Simulation summary

Experiment gives Si (Fd-3m) a highest zone-centre phonon of 521 cm⁻¹ (diamond, Raman scattering). When diamond cubic Si (space group Fd-3m) is calculated with r2SCAN (remark: without LO-TO splitting), the highest zone-center phonon frequency is 519 cm⁻¹.
We ran PBE on AlIrRuTi (space group P4mm, no. 99) (uniaxial strain ε = -1% along [110]) (remark: without LO-TO splitting) and found that its highest zone-center phonon frequency is 396 cm⁻¹.